Computed values

r²SCAN + spin-orbit coupling predicts that electron carriers in monoclinic Sn3S4 (space group C2/m) (remark: The undoped crystal's own electrons and holes change the coefficient by 10 μV/K or more up to 10¹⁸ per cm³ at 600 K and up to 10¹⁹ at 900 K, and the second set's often at heavier doping and lower temperature too. Those values hang on the gap, and on giving electrons and holes the same relaxation time. r2SCAN usually makes a gap too narrow. HSE06 gives these bands a gap of 0.73 eV) has a highest power factor normalised by the relaxation time at 300 K with a Seebeck coefficient of magnitude no less than 100 microvolts per K of 3.5 ×10¹⁰ W/(m K² s) and a highest power factor normalised by the relaxation time at 600 K with a Seebeck coefficient of magnitude no less than 100 microvolts per K of 39 ×10¹⁰ W/(m K² s).

r²SCAN + spin-orbit coupling gives hole carriers in monoclinic Sr2ScNbO6 (space group C2/m) a peak thermoelectric power factor per relaxation time at 300 K of 28 ×10¹⁰ W/(m K² s), a peak thermoelectric power factor per relaxation time at 600 K of 52 ×10¹⁰ W/(m K² s) and a peak thermoelectric power factor per relaxation time at 900 K of 63 ×10¹⁰ W/(m K² s).

HSE06 + spin-orbit coupling predicts that electron carriers in triclinic Ge4SeS3 (space group P-1) has a peak thermoelectric power factor per relaxation time at 300 K of 27 ×10¹⁰ W/(m K² s), a peak thermoelectric power factor per relaxation time at 600 K of 60 ×10¹⁰ W/(m K² s) and a peak thermoelectric power factor per relaxation time at 900 K of 87 ×10¹⁰ W/(m K² s).

r²SCAN + spin-orbit coupling predicts that hole carriers in monoclinic CaMgSi2O6 (space group C2/c) (remark: The holes are so heavy that they may hop rather than move in bands, which the calculation assumes) has a peak thermoelectric power factor per relaxation time at 300 K of 12 ×10¹⁰ W/(m K² s), a peak thermoelectric power factor per relaxation time at 600 K of 14 ×10¹⁰ W/(m K² s) and a peak thermoelectric power factor per relaxation time at 900 K of 14 ×10¹⁰ W/(m K² s).

r²SCAN + spin-orbit coupling gives holes in hexagonal Na3P (space group P63/mmc) (remark: The undoped crystal's own electrons and holes change the coefficient by 10 μV/K or more up to 10¹⁸ per cm³ at 900 K, and the second set's often at heavier doping and lower temperature too. Those values hang on the gap, and on giving electrons and holes the same relaxation time. r2SCAN usually makes a gap too narrow. HSE06 gives these bands a gap of 1.08 eV) a peak thermoelectric power factor per relaxation time at 300 K of 19 ×10¹⁰ W/(m K² s), a peak thermoelectric power factor per relaxation time at 600 K of 47 ×10¹⁰ W/(m K² s) and a peak thermoelectric power factor per relaxation time at 900 K of 65 ×10¹⁰ W/(m K² s).

r²SCAN + spin-orbit coupling predicts that electron carriers in tetragonal Ba3Tb2O5Cl2 (space group I4/mmm) has a peak thermoelectric power factor per relaxation time at 300 K of 3.7 ×10¹⁰ W/(m K² s), a peak thermoelectric power factor per relaxation time at 600 K of 8.8 ×10¹⁰ W/(m K² s) and a peak thermoelectric power factor per relaxation time at 900 K of 15 ×10¹⁰ W/(m K² s).

HSE06 + spin-orbit coupling predicts that electron carriers in rhombohedral Ba3YIrO6 (space group R-3c) has a highest power factor normalised by the relaxation time at 300 K with a Seebeck coefficient of magnitude no less than 100 microvolts per K of 15 ×10¹⁰ W/(m K² s).

HSE06 + spin-orbit coupling predicts that hole carriers in orthorhombic Ba3Te2Se (space group Immm) has a highest power factor normalised by the relaxation time at 300 K with a Seebeck coefficient of magnitude no less than 100 microvolts per K of 6.7 ×10¹⁰ W/(m K² s).

HSE06 + spin-orbit coupling gives electrons in MoO3-II (space group P21/m) a peak thermoelectric power factor per relaxation time at 300 K of 13 ×10¹⁰ W/(m K² s), a peak thermoelectric power factor per relaxation time at 600 K of 31 ×10¹⁰ W/(m K² s) and a peak thermoelectric power factor per relaxation time at 900 K of 49 ×10¹⁰ W/(m K² s).

HSE06 + spin-orbit coupling gives electron carriers in tetragonal Hf2ZrPt4Sb4 (space group I-42m) a peak thermoelectric power factor per relaxation time at 300 K of 17 ×10¹⁰ W/(m K² s), a peak thermoelectric power factor per relaxation time at 600 K of 48 ×10¹⁰ W/(m K² s) and a peak thermoelectric power factor per relaxation time at 900 K of 74 ×10¹⁰ W/(m K² s).

r²SCAN + spin-orbit coupling predicts that hole carriers in monoclinic MgZn7O8 (space group Cm) has a peak thermoelectric power factor per relaxation time at 300 K of 14 ×10¹⁰ W/(m K² s), a peak thermoelectric power factor per relaxation time at 600 K of 38 ×10¹⁰ W/(m K² s) and a peak thermoelectric power factor per relaxation time at 900 K of 54 ×10¹⁰ W/(m K² s).

r²SCAN + spin-orbit coupling gives hole carriers in 2H delafossite CuAlO2 a peak thermoelectric power factor per relaxation time at 300 K of 64 ×10¹⁰ W/(m K² s), a peak thermoelectric power factor per relaxation time at 600 K of 91 ×10¹⁰ W/(m K² s) and a peak thermoelectric power factor per relaxation time at 900 K of 100 ×10¹⁰ W/(m K² s).